When B19 MoIr is calculated with DFT (LDA), the net magnetization is 0.00 μB/atom.
We ran DFT-r2SCAN on the (130) surface plane of orthorhombic Zr3GeO (space group Cmcm) and found that its E_surf is 1.42 J m⁻².
We ran a search for hops corrected in HSE06 (with a learned potential, which alone relaxed some or all structures) on monoclinic Al4GeO8 (space group C2/m) and found that its lowest barrier to long-range interstitial Cu migration with the HSE06 hybrid functional is 0.017 eV.
When monoclinic La5Ta2O12 (space group C2/m) is calculated with DFT-r2SCAN, the bulk modulus B is 142 GPa.
When the (102) surface of Hf3ZrN2 (space group Pm) is calculated with the study of adsorption in HSE06 (starting from r2SCAN's structures), the energy of hydrogen adsorption with the Heyd–Scuseria–Ernzerhof (HSE06) functional is -1.53 eV.
We ran DFT-HSE06 on monoclinic ZnBeGe2N4 (space group Pc) and found that its calculated energy band gap is 3.94 eV.
When hexagonal Zr9Mo4B (space group P63/mmc) is calculated with DFT-r2SCAN, the density is 7.30 g/cm^3, the E_compound − E_competing phases is 35 meV per atom, the cohesive energy is 5.84 eV per atom and the N(EF) is 0.71 per eV per atom.
When orthorhombic SrMoO3 is calculated with DFT-r2SCAN, the highest magnetic moment on any atom is 0.80 μB, the magnetic polarization J is 0.00 T, the absolute DOS spin polarization at EF is 0.00 % and the ferromagnetic stabilization energy relative to the lowest competing magnetic order is -110 meV per magnetic atom.
We ran the study of adsorption in HSE06 (starting from r2SCAN's structures) on the (021) surface of TiCu3 (space group Pmmn) and found that its energy of hydrogen adsorption with the Heyd–Scuseria–Ernzerhof (HSE06) functional is -0.81 eV.
We ran DFT-r2SCAN on trigonal NiAuIn2 (space group P-3m1) and found that its net magnetization is 0.00 μB/atom.
When orthorhombic YWC2 (space group Pnma) is calculated with DFT-PBEsol, the elastic shear modulus is 126 GPa and the elastic modulus (E) is 317 GPa.
When orthorhombic Bi2TiO5 (space group Cmc21) is calculated with DFT-PBEsol, the net magnetization is 0.00 μB/atom.
We ran DFT-r2SCAN on the (105) surface plane of tetragonal Pt7SnSi2 (space group I4/mmm) and found that its workfunction is 5.03 eV.
When YRhGe (space group Pnma) is calculated with DFT-r2SCAN, the formation enthalpy is -1.05 eV per atom.
We ran r2SCAN+rVV10 on CdSnSbAs (space group Cc) and found that its density is 5.72 g/cm^3, its E_compound − E_competing phases is 10 meV per atom and its cohesive energy is 2.75 eV per atom.
We ran DFT-r2SCAN on cubic Sr6NbO8 (space group Fm-3m) and found that its formation enthalpy is -2.96 eV per atom.